Simulation summary

Q: What does r2SCAN give for Ni15In4Si (space group P4/mmm)?
A: The 3d-projected local density of states at the Fermi level per eV per nickel atom is 0.83, the 5s-projected local density of states at the Fermi level per eV per indium atom is 0.11, the 5p-projected local density of states at the Fermi level per eV per indium atom is 0.15 and the 3p-projected local density of states at the Fermi level per eV per silicon atom is 0.17.

Task: estimate the r2SCAN result for orthorhombic CoCu14Ga (space group Amm2, orthorhombic).
Answer: 3d-projected local density of states at the Fermi level per eV per cobalt atom 0.91, 3d-projected local density of states at the Fermi level per eV per copper atom 0.10, 4s-projected local density of states at the Fermi level per eV per gallium atom 0.077 and 4p-projected local density of states at the Fermi level per eV per gallium atom 0.35

Q: What does r2SCAN give for trigonal HfTiAs2 (space group P-3m1, trigonal)?
A: The 5d-projected local density of states at the Fermi level per eV per hafnium atom is 0.48, the 3d-projected local density of states at the Fermi level per eV per titanium atom is 0.87, the 4s-projected local density of states at the Fermi level per eV per arsenic atom is 0.004 and the 4p-projected local density of states at the Fermi level per eV per arsenic atom is 0.048.

Q: What does r2SCAN give for orthorhombic NbMnNi (space group Imma, orthorhombic)?
A: The 4d-projected local density of states at the Fermi level per eV per niobium atom is 1.79, the 3d-projected local density of states at the Fermi level per eV per manganese atom is 0.65 and the 3d-projected local density of states at the Fermi level per eV per nickel atom is 0.72.

Q: What does r2SCAN give for orthorhombic Ag3Ga (space group Imm2, orthorhombic)?
A: The 4d-projected local density of states at the Fermi level per eV per silver atom is 0.048, the 4s-projected local density of states at the Fermi level per eV per gallium atom is 0.095 and the 4p-projected local density of states at the Fermi level per eV per gallium atom is 0.45.

Q: What does r2SCAN give for hexagonal Ag6InBi (space group P-6m2, hexagonal)?
A: The 4d-projected local density of states at the Fermi level per eV per silver atom is 0.044, the 5s-projected local density of states at the Fermi level per eV per indium atom is 0.076, the 5p-projected local density of states at the Fermi level per eV per indium atom is 0.59, the 6s-projected local density of states at the Fermi level per eV per bismuth atom is 0.033 and the 6p-projected local density of states at the Fermi level per eV per bismuth atom is 0.53.

Task: estimate the r2SCAN result for rhombohedral AgGa2Al2 (space group R-3m, rhombohedral).
Answer: 4d-projected local density of states at the Fermi level per eV per silver atom 0.060, 4s-projected local density of states at the Fermi level per eV per gallium atom 0.13, 4p-projected local density of states at the Fermi level per eV per gallium atom 0.23 and 3p-projected local density of states at the Fermi level per eV per aluminum atom 0.28

Q: What does r2SCAN give for tetragonal LaY5Cu4 (space group P4/mmm, tetragonal)?
A: The 5d-projected local density of states at the Fermi level per eV per lanthanum atom is 1.53, the 4f-projected local density of states at the Fermi level per eV per lanthanum atom is 0.17, the 4d-projected local density of states at the Fermi level per eV per yttrium atom is 0.78 and the 3d-projected local density of states at the Fermi level per eV per copper atom is 0.091.

Task: estimate the r2SCAN result for Hf3Ni2Zn (space group P4/mmm).
Answer: 5d-projected local density of states at the Fermi level per eV per hafnium atom 1.05, 3d-projected local density of states at the Fermi level per eV per nickel atom 0.66 and 3d-projected local density of states at the Fermi level per eV per zinc atom 0.020

Q: What does r2SCAN give for tetragonal PdPtZn2 (space group P4/mmm, tetragonal)?
A: The 4d-projected local density of states at the Fermi level per eV per palladium atom is 0.11, the 5d-projected local density of states at the Fermi level per eV per platinum atom is 0.11 and the 3d-projected local density of states at the Fermi level per eV per zinc atom is 0.007.

Q: What does r2SCAN give for orthorhombic ScCr2C2 (space group Fddd, orthorhombic)?
A: The 3d-projected local density of states at the Fermi level per eV per scandium atom is 0.34, the 3d-projected local density of states at the Fermi level per eV per chromium atom is 0.74 and the 2p-projected local density of states at the Fermi level per eV per carbon atom is 0.052.

Task: estimate the r2SCAN result for hexagonal Zr3PdPt2Al3 (space group P-62m, hexagonal).
Answer: 4d-projected local density of states at the Fermi level per eV per zirconium atom 0.41, 4d-projected local density of states at the Fermi level per eV per palladium atom 0.064, 5d-projected local density of states at the Fermi level per eV per platinum atom 0.14 and 3p-projected local density of states at the Fermi level per eV per aluminum atom 0.12

Q: What does r2SCAN give for tetragonal Ag4AuO4 (space group I4/m, tetragonal)?
A: The 4d-projected local density of states at the Fermi level per eV per silver atom is 0.40, the 5d-projected local density of states at the Fermi level per eV per gold atom is 0.17 and the 2p-projected local density of states at the Fermi level per eV per oxygen atom is 0.48.

Task: estimate the r2SCAN result for orthorhombic BaIr2Zn5 (space group Immm, orthorhombic).
Answer: 5d-projected local density of states at the Fermi level per eV per barium atom 0.59, 5d-projected local density of states at the Fermi level per eV per iridium atom 0.48 and 3d-projected local density of states at the Fermi level per eV per zinc atom 0.012

Task: estimate the r2SCAN result for Zr2Mn3 (space group Fdd2).
Answer: 4d-projected local density of states at the Fermi level per eV per zirconium atom 0.86 and 3d-projected local density of states at the Fermi level per eV per manganese atom 0.47

Q: What does r2SCAN give for Ti2VZnC (space group P4/mmm)?
A: The 3d-projected local density of states at the Fermi level per eV per titanium atom is 0.89, the 3d-projected local density of states at the Fermi level per eV per vanadium atom is 0.95, the 3d-projected local density of states at the Fermi level per eV per zinc atom is 0.024 and the 2p-projected local density of states at the Fermi level per eV per carbon atom is 0.044.

Task: estimate the r2SCAN+rVV10 result for monoclinic Na2HfSnSe4 (space group P2/m, monoclinic).
Answer: 5d-projected local density of states at the Fermi level per eV per hafnium atom 0.20, 5s-projected local density of states at the Fermi level per eV per tin atom 0.012, 5p-projected local density of states at the Fermi level per eV per tin atom 0.001 and 4p-projected local density of states at the Fermi level per eV per selenium atom 0.010

Task: estimate the r2SCAN+rVV10 result for hexagonal LaPdSb (space group P63/mmc, hexagonal).
Answer: 5d-projected local density of states at the Fermi level per eV per lanthanum atom 0.38, 4f-projected local density of states at the Fermi level per eV per lanthanum atom 0.021, 4d-projected local density of states at the Fermi level per eV per palladium atom 0.046, 5s-projected local density of states at the Fermi level per eV per antimony atom 0.002 and 5p-projected local density of states at the Fermi level per eV per antimony atom 0.037

Q: What does r2SCAN+rVV10 give for BiInS2 (space group P2)?
A: The 6s-projected local density of states at the Fermi level per eV per bismuth atom is 0.016, the 6p-projected local density of states at the Fermi level per eV per bismuth atom is 0.40, the 5s-projected local density of states at the Fermi level per eV per indium atom is 0.009, the 5p-projected local density of states at the Fermi level per eV per indium atom is 0.008 and the 3p-projected local density of states at the Fermi level per eV per sulfur atom is 0.032.

Task: estimate the r2SCAN result for tetragonal TaNi5Cu2 (space group I4/mmm, tetragonal).
Answer: 5d-projected local density of states at the Fermi level per eV per tantalum atom 0.43, 3d-projected local density of states at the Fermi level per eV per nickel atom 0.45 and 3d-projected local density of states at the Fermi level per eV per copper atom 0.20

Task: estimate the r2SCAN result for monoclinic Zr3CuGa3 (space group C2/m, monoclinic).
Answer: 4d-projected local density of states at the Fermi level per eV per zirconium atom 0.94, 3d-projected local density of states at the Fermi level per eV per copper atom 0.14, 4s-projected local density of states at the Fermi level per eV per gallium atom 0.009 and 4p-projected local density of states at the Fermi level per eV per gallium atom 0.18

Task: estimate the r2SCAN result for Mg2Ni9P3 (space group C2/c).
Answer: 3d-projected local density of states at the Fermi level per eV per nickel atom 0.61 and 3p-projected local density of states at the Fermi level per eV per phosphorus atom 0.35

Task: estimate the r2SCAN result for BaY2Mg9 (space group R-3m).
Answer: 5d-projected local density of states at the Fermi level per eV per barium atom 1.08 and 4d-projected local density of states at the Fermi level per eV per yttrium atom 1.95

Task: estimate the r2SCAN result for tetragonal BaCu4Si2 (space group I4/mcm, tetragonal).
Answer: 5d-projected local density of states at the Fermi level per eV per barium atom 0.47, 3d-projected local density of states at the Fermi level per eV per copper atom 0.15 and 3p-projected local density of states at the Fermi level per eV per silicon atom 0.59

Q: What does r2SCAN give for HoNi4Au (space group F-43m)?
A: The 5d-projected local density of states at the Fermi level per eV per holmium atom is 0.45, the 3d-projected local density of states at the Fermi level per eV per nickel atom is 0.98 and the 5d-projected local density of states at the Fermi level per eV per gold atom is 0.086.

Q: What does r2SCAN+rVV10 give for rhombohedral La2BiTe (space group R-3m, rhombohedral)?
A: The 5d-projected local density of states at the Fermi level per eV per lanthanum atom is 0.66, the 4f-projected local density of states at the Fermi level per eV per lanthanum atom is 0.14, the 6s-projected local density of states at the Fermi level per eV per bismuth atom is 0.002, the 6p-projected local density of states at the Fermi level per eV per bismuth atom is 0.090, the 5s-projected local density of states at the Fermi level per eV per tellurium atom is 0.004 and the 5p-projected local density of states at the Fermi level per eV per tellurium atom is 0.057.

Q: What does r2SCAN give for tetragonal CaInSn2 (space group P4/mmm, tetragonal)?
A: The 3d-projected local density of states at the Fermi level per eV per calcium atom is 0.31, the 5s-projected local density of states at the Fermi level per eV per indium atom is 0.10, the 5p-projected local density of states at the Fermi level per eV per indium atom is 0.36, the 5s-projected local density of states at the Fermi level per eV per tin atom is 0.075 and the 5p-projected local density of states at the Fermi level per eV per tin atom is 0.37.

Task: estimate the r2SCAN result for rhombohedral YMg2Pd9 (space group R-3m, rhombohedral).
Answer: 4d-projected local density of states at the Fermi level per eV per yttrium atom 0.43 and 4d-projected local density of states at the Fermi level per eV per palladium atom 0.78

Task: estimate the r2SCAN result for rhombohedral Y2RuZn3 (space group R-3m, rhombohedral).
Answer: 4d-projected local density of states at the Fermi level per eV per yttrium atom 0.77, 4d-projected local density of states at the Fermi level per eV per ruthenium atom 0.62 and 3d-projected local density of states at the Fermi level per eV per zinc atom 0.013

Task: estimate the r2SCAN result for PdAgAu4 (space group P-1).
Answer: 4d-projected local density of states at the Fermi level per eV per palladium atom 0.35, 4d-projected local density of states at the Fermi level per eV per silver atom 0.042 and 5d-projected local density of states at the Fermi level per eV per gold atom 0.085

Task: estimate the r2SCAN result for monoclinic Y2Ni2GaAl (space group Pm, monoclinic).
Answer: 4d-projected local density of states at the Fermi level per eV per yttrium atom 0.85, 3d-projected local density of states at the Fermi level per eV per nickel atom 0.51, 4s-projected local density of states at the Fermi level per eV per gallium atom 0.030, 4p-projected local density of states at the Fermi level per eV per gallium atom 0.67 and 3p-projected local density of states at the Fermi level per eV per aluminum atom 0.65

Q: What does r2SCAN+U give for monoclinic Ca15NiIr4O24 (space group C2, monoclinic)?
A: The 3d-projected local density of states at the Fermi level per eV per calcium atom is 0.022, the 3d-projected local density of states at the Fermi level per eV per nickel atom is 0.019, the 5d-projected local density of states at the Fermi level per eV per iridium atom is 1.18 and the 2p-projected local density of states at the Fermi level per eV per oxygen atom is 0.13.